First-principles data

| crystal | space group | case | method | remark | mean electron mass [m_e] |
|---|---|---|---|---|---|
| CH7N7O4 | Pc, #7 | +1.5% biaxial strain in the (001) plane, other dimensions held | r2SCAN+D3(BJ) | doubtful | 7.10 |
| MgGa2Se3Te | C2, #5 | - | r2SCAN | - | 0.23 |
| Sn4Hg2S3Te3 | Pm, #6 | at 3 GPa | r2SCAN+rVV10 | - | 0.17 |
| C9Fe3O9Te2 | P-1, #2 | - | HSE06 | - | 4.93 |
| C16H8S3 | P212121, #19 | - | LDA | - | 4.02 |
| SrO2 | I4/mmm, #139 | at 9 GPa | HSE06 | - | 0.56 |
| Rb4CdZnSn2 | C2/m | - | r2SCAN | - | 0.88 |
| C17H22B10 | P-1, #2 | - | TASK | doubtful | 7.25 |
| ordered Hg0.25Zn0.75Se | P-4m2, #115 | - | PBEsol | - | 0.05 |
| SrPbSn2O6 | I-42m, #121 | - | PBEsol | - | 0.43 |
| C5FeO5 | C2/c | at 1 GPa | LDA | - | 4.46 |
| LiHf2N3 | P-3m1, #164 | - | HSE06 | - | 0.58 |
| LiGaGeSe4 | I-4, #82 | - | PBEsol | - | 0.48 |
| SiH8 | I-4m2, #119 | at 0.5 GPa | MS1 | doubtful | 0.82 |
| Ruddlesden-Popper Ba2SnO4 | I4/mmm, #139 | - | SCAN | - | 0.39 |
| YbIn2O4 | C2/m, #12 | - | AK13 | - | 0.38 |
| Cd6S5Te | R3 | -0.5% uniaxial strain along [1-100] | EV93 | - | 0.17 |
| C16H4F10N4 | P-1 | - | r2SCAN+rVV10 | - | 3.05 |
| Cu4CdHgBr8 | Amm2 | - | SCAN+rVV10 | - | 0.25 |
| BTe | Fmm2, #42 | - | LDA | - | 0.37 |
| Al4ZrGeS10 | Amm2, #38 | +1% biaxial strain in the (100) plane, other dimensions held | GLLB-SC | doubtful | 0.61 |
| PbMgS2 | Pmmn, #59 | - | r2SCAN | - | 0.46 |
| LiAlSiGeO6 | P2, #3 | +1% biaxial strain in the (010) plane, other dimensions held | r2SCAN | - | 0.52 |
| Mg3HgSe2Te2 | Amm2, #38 | - | r2SCAN | - | 0.14 |